Calculated properties

Task: estimate the r²SCAN result for O vacancy with added H near the amorphous SiO₂/amorphous InGaZnO₄ interface (model 2) (5.7 Å into the amorphous SiO2 from interface 1) (remark: one site in one model; not checked against measurements).
Answer: binding energy of H relative to a free H atom (positive if bound), charge state +1 before and after binding 3.97 eV, binding energy of H relative to a free H atom (positive if bound), charge state 0 before and after binding 1.29 eV and Eb(H) at EF = EC of a-InGaZnO₄ (vs. free H atom, Eb > 0 means bound) 2.13 eV